Calculated properties

interstitial B at the coincidence interface of B20 CoSi(001) with Ta-terminated WC-type TaN(0001), areal solute density 1/1.54 nm⁻², commensurate 8:21 surface cells, θ = 0°, ε(TaN) = -0.5%, -1.5%
functional: PBEsol
remark: not checked against measurements; an idealized interface, with no sites tried inside the TaN; the interface was relaxed in a higher electronic state
energy of the solute at its most stable segregation site minus that at an interstitial site in bulk CoSi: -2.70 eV

interstitial B at the B20 CoSi(001)/Ru(0001) coincidence interface, lowest-energy interstitial configuration, solute areal density 1/(0.96 nm²), 5-to-15 surface-cell match at 11.6° rotation, Ru strained 2.5% and -1.4% to fit
functional: r2SCAN
remark: not checked against measurements; an idealized interface, with no sites tried inside the Ru; r2SCAN probably overstates its magnetism; the host has moments that may be an artifact; the interface was relaxed in a higher electronic state
interstitial segregation energy with respect to bulk CoSi (negative if segregation is exothermic): -2.74 eV